Calculated properties

crystal	symmetry	functional	result
ReVB2	Amm2	HSE06	volume 9 Å³ per atom
Ga3Al2P3As2	R3m	HSE06	calculated electronic band gap 1.9 eV